triclinic RbRuBrCl₆ (P1, triclinic) was studied in r2SCAN+rVV10, where its theoretical band gap equals 0.45 eV.
orthorhombic IrInGa (Pnma, orthorhombic) was studied in r2SCAN meta-GGA, where its theoretical band gap equals 0.00 eV.
orthorhombic CsBaZnF₆ (Imma, orthorhombic) was studied in HSE06 hybrid DFT, where its theoretical band gap equals 1.65 eV.
K2AgPbF8 (P-1) was studied in r2SCAN meta-GGA, where its theoretical band gap equals 1.16 eV.